{"compound": "a free-standing (10-10) film of 6 cation layers cut from wurtzite (P63mc) ZnO", "system": "2×1 cell, with 1 × (O added as a peroxide) on each face per 34 Å² cell", "method": "r2SCAN+rVV10", "remark": "not checked against measurements; the k-mesh can miss a band edge", "electron affinity (from the bulk band edge, mean of both faces) [eV]": 6.02}
{"compound": "the gas-phase dissociative ionization e⁻ + Fe(C4H6)(CO)3 → Fe(CO)3 + 1,3-C4H6⁺ + 2 e⁻", "system": "ligand: butadiene", "method": "ωB97M-V//ωB97X-D3(BJ)", "remark": "not checked against measurements; the double hybrid and the other functionals disagree", "thermochemical threshold energy at 0 K [eV]": 11.08}